Simulation summary

r²SCAN gives Co3NiAl4 [Im-3m] (remark: doubtful: it includes the strain energy of another functional's geometry) a formation energy referenced to the Pm-3m phases of NiAl and CoAl of 0.264 meV atom⁻¹.